[r²SCAN+rVV10] Pm-3m YPt3(100) on Pm-3m Cu3Au(110), fit 2: W_sep = 3.51 J/m^2, d_min (film–substrate) = 2.39 Å, Φ(YPt3) − Φ(Cu3Au) = 0.696 eV
[r²SCAN+rVV10] Sc4C3 (100)/CaMoO4 (001) junction: W_sep = 1.67 J/m^2, d_min (film–substrate) = 1.98 Å, dipole potential step across the interface = -0.648 eV
[r²SCAN+rVV10] MnPt (110)/Bi2Se3O10 (100) junction (remark: this method failed a lab check: work of separation): W_sep = 1.60 J/m^2
[r²SCAN+rVV10] monolayer Mo0.5W0.5Se2 stacked on monolayer WSe2: interface binding energy = 17.5 meV Å⁻², interfacial distance = 3.54 Å, interlayer dipole step = 0.0298 eV
[r²SCAN+rVV10 with HSE06 band edges] Pnma Ca3AsN(100) on Imma Ca3GeO(121): valence band step from Ca3GeO to Ca3AsN = -0.920 eV, conduction band step from Ca3GeO to Ca3AsN = 0.101 eV
[r²SCAN+rVV10] KCl (110)/SnO2 (110) junction, fit 3: W_sep = 0.618 J/m^2, d_min (film–substrate) = 2.51 Å, dipole potential step across the interface = -1.87 eV
[r²SCAN+rVV10 with HSE06 band edges] film of SiO2 (101) (P41212) on AgAlS2 (110): valence band step from AgAlS2 to SiO2 = -3.11 eV, conduction band step from AgAlS2 to SiO2 = 1.25 eV
[r²SCAN+rVV10] monolayer GaSe contacted by Bi (01-12): energy per unit area to separate the interface into unrelaxed slabs = 0.290 J/m^2, vertical separation dz at the interface = 3.58 Å, contact work function = 4.16 eV, change in vacuum level upon adsorption of the 2D material = -0.0100 eV
[r²SCAN+rVV10] Al (100)/WO3 (001) junction: d_min (film–substrate) = 1.77 Å, dipole potential step across the interface = -1.52 eV
[r²SCAN+rVV10 with HSE06 band edges] Fm-3m CaO(100) on Cmc21 Mg2PN3(100): valence band step from Mg2PN3 to CaO = -1.44 eV, conduction band step from Mg2PN3 to CaO = -1.28 eV
[r²SCAN+rVV10] Si (100)/BaMoO4 (001) junction: W_sep = 0.976 J/m^2, d_min (film–substrate) = 1.75 Å, dipole potential step across the interface = 1.43 eV
[r²SCAN+rVV10 with HSE06 band edges] P4/mmm TiAlN2(001) [rock salt (100)] on F-43m AlP(110) (remark: this method failed a lab check: a barrier's change between two metals on one substrate): Ec − EF at the interface = 0.700 eV, EF − Ev at the interface = 1.57 eV
[r²SCAN+rVV10] I4/mmm WSi2(110) on Ibam SiS2(010): d_min (film–substrate) = 2.43 Å, dipole potential step across the interface = -0.0592 eV
[r²SCAN with hybrid band edges] Hf2Ta2O9 on GaN (remark: a learned potential made the glass; this method failed a lab check: barrier for electrons): electron barrier height = 1.38 eV
[r²SCAN+rVV10] V2AlC (10-10)/MnO2 (100) junction (remark: this method failed a lab check: work of separation): W_sep = 2.76 J/m^2
[r2SCAN] BaUSi2O8 (#63): magnetic moment per atom = 0.00 Bohr magnetons per atom
[r²SCAN+rVV10] PdAs2 (100)/NaBr (100) junction: d_min (film–substrate) = 3.06 Å, dipole potential step across the interface = 0.369 eV
[r²SCAN with hybrid band edges] Sc0.7Si0.3O1.65 on GaN (remark: a learned potential made the glass): hole barrier height = 0.923 eV
[r²SCAN+rVV10] MgTi2O5 (001)/MgI2 (0001) junction: W_sep = 0.281 J/m^2, d_min (film–substrate) = 3.22 Å, dipole potential step across the interface = 0.372 eV
[r²SCAN+rVV10] SnSe2 on GaS: interface binding energy = 12.5 meV Å⁻², interfacial distance = 3.50 Å, interlayer dipole step = 0.0261 eV
[r²SCAN+rVV10] AlB2-type YSi2 (10-10)/MoN (10-10) junction, fit 2: W_sep = 2.81 J/m^2, d_min (film–substrate) = 1.74 Å
[r²SCAN+rVV10] P-4m2 InGaAs2(100) [zincblende (110)] on F-43m ZnTe(110): W_sep = 1.16 J/m^2, d_min (film–substrate) = 2.42 Å, dipole potential step across the interface = 0.0898 eV
[r²SCAN+rVV10 with HSE06 band edges] film of GaAs (100) on NaCl (100): valence band step from NaCl to GaAs = 3.75 eV, conduction band step from NaCl to GaAs = -1.63 eV
[a dielectric-dependent hybrid + spin-orbit coupling] β-Al0.25In0.25Ga1.5O3/β-(Al0.125Ga0.875)2O3 heterostructure, strained to β-Ga2O3 (−201) (remark: this method failed a lab check: barrier for holes): valence band step from β-(Al0.125Ga0.875)2O3 to β-Al0.25In0.25Ga1.5O3 = 0.104 eV